Relaxed structures from a DFT study of (1,3-cyclohexadiene)(methylcyclopentadienyl)iridium adsorbed on hydroxylated α-Al2O3(0001), with 15.3 bridging OH per nm²

They can include metastable forms and reference structures, such as a clean host or a free molecule. Learned potentials proposed many of the starting structures, and made any amorphous part.

A slab (Al49C12H36IrO84), relaxed in r2SCAN+rVV10 with the first 35 atoms held:
182
Lattice="12.5758 0 0 -6.2879 10.891 0 0 0 31" pbc="T T F"
Al 0.001 0 5
Al 8.085 1.556 5
Al 3.594 3.112 5
Al -0.897 4.668 5
Al 7.187 6.224 5
Al 2.696 7.78 5
Al -1.796 9.335 5
O 11.002 0.59 5.137
O 1.299 1.069 5.137
O 3.871 1.453 5.137
O 6.511 2.146 5.137
O 9.383 2.625 5.137
O -0.621 3.009 5.137
O 2.019 3.702 5.137
O 4.892 4.181 5.137
O 7.464 4.565 5.137
O -2.472 5.258 5.137
O 0.401 5.737 5.137
O 2.972 6.121 5.137
O 5.612 6.814 5.137
O -4.091 7.293 5.137
O -1.519 7.677 5.137
O 1.121 8.369 5.137
O 3.994 8.848 5.137
O 6.565 9.233 5.137
O -3.37 9.925 5.137
O -0.498 10.404 5.137
O 2.074 10.789 5.137
Al 5.391 1.038 6.002
Al 0.899 2.594 6.002
Al 8.984 4.149 6.002
Al 4.492 5.705 6.002
Al 0.001 7.261 6.002
Al -4.49 8.817 6.002
Al 3.594 10.373 6.002
Al 2.696 0.519 6.281
Al 10.78 2.075 6.281
Al 6.289 3.631 6.281
Al 1.797 5.187 6.281
Al -2.694 6.742 6.281
Al 5.39 8.299 6.281
Al 0.899 9.854 6.28
O 4.274 0.066 7.282
O 6.788 0.559 7.278
O 9.598 0.933 7.278
O -0.216 1.621 7.281
O 2.297 2.115 7.279
O 5.106 2.489 7.279
O 7.868 3.177 7.28
O 10.382 3.67 7.279
O 0.615 4.044 7.28
O 3.377 4.733 7.282
O 5.89 5.226 7.277
O 8.7 5.599 7.277
O -1.114 6.288 7.281
O 1.4 6.782 7.278
O 4.207 7.156 7.278
O 6.969 7.844 7.28
O -3.092 8.339 7.278
O -0.284 8.712 7.279
O 2.478 9.401 7.279
O 4.992 9.895 7.277
O -4.774 10.268 7.279
Al 7.187 6.222 8.148
Al 2.696 7.779 8.149
Al 8.085 1.554 8.15
Al 3.594 3.11 8.153
Al -0.897 4.665 8.152
Al -1.796 9.334 8.152
Al -6.286 10.89 8.151
Al 5.386 1.039 8.611
Al 0.896 2.594 8.614
Al 8.982 4.149 8.611
Al 4.488 5.705 8.612
Al -0.003 7.26 8.611
Al -4.494 8.818 8.611
Al 3.592 10.374 8.61
O 8.358 0.121 9.461
O 11.185 0.479 9.469
O 1.113 0.964 9.468
O 3.868 1.678 9.466
O 6.693 2.035 9.467
O 9.196 2.519 9.466
O -0.623 3.231 9.466
O 2.203 3.59 9.471
O 4.705 4.077 9.468
O 7.461 4.788 9.461
O -2.288 5.145 9.469
O 0.214 5.631 9.467
O 2.972 6.344 9.469
O 5.79 6.698 9.47
O 8.303 7.185 9.458
O -1.521 7.9 9.465
O 1.303 8.256 9.464
O 3.807 8.743 9.462
O 6.562 9.458 9.459
O -3.189 9.811 9.473
O -0.686 10.3 9.465
Al 2.697 0.518 10.392
Al 10.78 2.072 10.391
Al 6.288 3.63 10.385
Al 1.797 5.186 10.391
Al -2.692 6.74 10.387
Al 5.389 8.298 10.392
Al 0.896 9.853 10.381
Al 12.555 0.015 10.721
Al 8.061 1.577 10.721
Al 3.571 3.134 10.726
Al -0.92 4.686 10.725
Al 7.169 6.242 10.713
Al 2.674 7.797 10.716
Al -1.819 9.355 10.725
O 6.935 0.445 11.607
O 9.601 1.099 11.569
O -0.419 1.54 11.627
O 2.447 2 11.614
H 0.333 2.156 11.649
O 5.114 2.66 11.57
O 7.662 3.099 11.626
O -2.048 3.554 11.608
H 8.42 3.709 11.648
O 0.621 4.211 11.57
O 3.169 4.655 11.634
O 6.051 5.114 11.622
O 8.706 5.77 11.569
O -1.319 6.209 11.628
O 1.547 6.671 11.611
H -0.562 6.819 11.649
O 4.204 7.345 11.6
O 6.775 7.773 11.588
O -2.936 8.22 11.621
H 7.515 8.402 11.602
O -0.275 8.88 11.568
O 2.278 9.331 11.608
O 5.143 9.779 11.606
H 3.025 9.954 11.584
O -4.768 10.433 11.572
O -2.217 10.877 11.63
H 4.825 0.6 11.651
H 3.92 5.272 11.667
H 7.322 0.171 12.442
H 2.841 1.712 12.441
H -1.677 3.278 12.449
H 6.482 4.799 12.422
H 1.947 6.389 12.437
H -2.516 7.915 12.429
H 9.746 1.34 12.485
H 5.28 2.922 12.476
H 0.787 4.467 12.477
H 8.859 6.033 12.476
H 4.312 7.719 12.479
H -0.111 9.144 12.473
H 5.478 9.518 12.473
H -4.63 10.69 12.484
H 5.811 6.762 13.577
H 3.246 9.804 13.63
H 11.548 0.549 13.707
H -4.716 8.459 13.831
C 6.143 7.2 14.506
C 11.095 0.142 14.606
C 7.242 8.098 14.64
C 3.694 10.129 14.56
H 3.791 5.929 15.251
Ir 5.373 9.148 15.413
C 5.572 6.981 15.798
H 2.653 8.762 15.846
C 11.612 0.322 15.94
C 3.344 9.604 15.856
H 0 0.824 16.004
C 7.362 8.438 16.021
C 4.45 6.051 16.113
H 4.835 5.062 16.381
H -4.478 9.101 16.449
C 6.349 7.732 16.752
H 8.528 0.191 16.965
H 10.333 1.658 17.039
H 3.856 6.417 16.951
C 3.191 10.538 17.04
C 10.668 0.614 17.09
H 6.207 7.738 17.821
H 11.212 0.509 18.031
H 3.135 9.946 17.957

A slab (Al49C12H36IrO84), relaxed in r2SCAN+rVV10 with the first 35 atoms held:
182
Lattice="12.5758 0 0 -6.2879 10.891 0 0 0 31" pbc="T T F"
Al 0.001 0 5
Al 8.085 1.556 5
Al 3.594 3.112 5
Al -0.897 4.668 5
Al 7.187 6.224 5
Al 2.696 7.78 5
Al -1.796 9.335 5
O 11.002 0.59 5.137
O 1.299 1.069 5.137
O 3.871 1.453 5.137
O 6.511 2.146 5.137
O 9.383 2.625 5.137
O -0.621 3.009 5.137
O 2.019 3.702 5.137
O 4.892 4.181 5.137
O 7.464 4.565 5.137
O -2.472 5.258 5.137
O 0.401 5.737 5.137
O 2.972 6.121 5.137
O 5.612 6.814 5.137
O -4.091 7.293 5.137
O -1.519 7.677 5.137
O 1.121 8.369 5.137
O 3.994 8.848 5.137
O 6.565 9.233 5.137
O -3.37 9.925 5.137
O -0.498 10.404 5.137
O 2.074 10.789 5.137
Al 5.391 1.038 6.002
Al 0.899 2.594 6.002
Al 8.984 4.149 6.002
Al 4.492 5.705 6.002
Al 0.001 7.261 6.002
Al -4.49 8.817 6.002
Al 3.594 10.373 6.002
Al 2.695 0.52 6.281
Al 10.78 2.075 6.281
Al 6.289 3.631 6.281
Al 1.798 5.187 6.281
Al -2.694 6.742 6.281
Al 5.39 8.298 6.281
Al 0.899 9.854 6.28
O 4.275 0.066 7.28
O 6.789 0.56 7.278
O 9.597 0.933 7.279
O -0.216 1.622 7.28
O 2.297 2.116 7.278
O 5.107 2.489 7.279
O 7.868 3.178 7.282
O 10.382 3.671 7.278
O 0.615 4.045 7.279
O 3.377 4.733 7.282
O 5.891 5.228 7.28
O 8.699 5.601 7.279
O -1.114 6.289 7.28
O 1.4 6.783 7.279
O 4.209 7.157 7.28
O 6.97 7.845 7.282
O -3.092 8.339 7.278
O -0.283 8.712 7.277
O 2.479 9.4 7.281
O 4.993 9.893 7.278
O -4.775 10.268 7.279
Al 0.001 0 8.149
Al -1.795 9.334 8.145
Al 8.086 1.555 8.151
Al 3.595 3.111 8.152
Al -0.897 4.667 8.151
Al 7.188 6.223 8.153
Al 2.697 7.778 8.153
Al 5.387 1.04 8.611
Al 0.897 2.596 8.611
Al 8.98 4.151 8.612
Al 4.49 5.707 8.614
Al -0.001 7.261 8.611
Al -4.494 8.818 8.612
Al 3.591 10.373 8.611
O 8.361 0.121 9.465
O 11.185 0.477 9.464
O 1.113 0.965 9.464
O 3.868 1.679 9.463
O 6.694 2.033 9.471
O 9.196 2.521 9.466
O -0.624 3.233 9.461
O 2.203 3.59 9.469
O 4.707 4.077 9.469
O 7.462 4.79 9.466
O -2.289 5.146 9.468
O 0.214 5.633 9.465
O 2.971 6.345 9.465
O 5.796 6.703 9.473
O 8.298 7.188 9.467
O -1.521 7.9 9.459
O 1.305 8.257 9.469
O 3.808 8.744 9.469
O 6.566 9.456 9.469
O -3.191 9.815 9.47
O -0.68 10.297 9.459
Al 2.694 0.52 10.391
Al 10.778 2.074 10.383
Al 6.291 3.631 10.39
Al 1.798 5.186 10.389
Al -2.693 6.741 10.388
Al 5.391 8.298 10.392
Al 0.902 9.853 10.387
Al 12.554 0.019 10.717
Al 8.063 1.577 10.723
Al 3.574 3.132 10.725
Al -0.921 4.69 10.723
Al 7.165 6.247 10.727
Al 2.673 7.799 10.725
Al -1.812 9.351 10.706
O 6.94 0.443 11.615
H 4.835 0.616 11.62
O 9.604 1.101 11.569
O -0.424 1.546 11.611
O 2.451 2 11.611
H 0.323 2.168 11.602
O 5.115 2.655 11.572
O 7.664 3.099 11.63
O -2.043 3.556 11.611
O 0.622 4.213 11.564
O 3.172 4.654 11.629
O 6.042 5.112 11.614
O 8.707 5.771 11.571
O -1.323 6.211 11.626
O 1.548 6.667 11.611
O 4.215 7.324 11.572
O 6.765 7.769 11.636
O -2.944 8.229 11.597
O -0.278 8.881 11.568
O 2.273 9.322 11.63
O 5.14 9.783 11.612
O -4.777 10.46 11.602
O -2.201 10.885 11.595
H 8.418 3.712 11.651
H 3.924 5.27 11.653
H -0.571 6.826 11.655
H 7.519 8.383 11.658
H 3.028 9.935 11.651
H 7.346 0.148 12.433
H -1.645 3.275 12.439
H 6.438 4.826 12.44
H 1.933 6.379 12.442
H -2.578 7.954 12.442
H 5.54 9.506 12.44
H 9.771 1.37 12.472
H 2.806 1.722 12.461
H 5.273 2.917 12.479
H 0.781 4.451 12.477
H 8.883 6.019 12.478
H 4.378 7.585 12.478
H -0.122 9.14 12.476
H -4.694 10.812 12.493
H -2.891 10.046 13.341
H 0.818 2.445 13.546
H 2.886 3.289 14.102
H 5.529 0.467 14.32
C -3.027 9.803 14.384
H -5.025 8.788 14.478
C 0.865 2.667 14.61
H 0.072 3.4 14.818
H -0.273 0.828 15.032
C 2.244 3.222 14.986
C -4.142 9.134 14.996
H 0.032 9.937 15.02
C -0.731 10.704 15.194
C 0.589 1.392 15.383
H 2.167 4.245 15.379
C -2.066 10.073 15.415
Ir 2.349 0.266 15.849
C 2.884 2.324 16.026
H 5.873 0.399 16.057
H 3.933 2.531 16.228
C -3.852 8.958 16.383
C -2.576 9.537 16.641
C 0.824 1.369 16.806
H -4.497 8.494 17.113
C 2.106 1.896 17.165
H 0.17 0.906 17.535
H -2.081 9.584 17.599
H 2.479 1.853 18.181
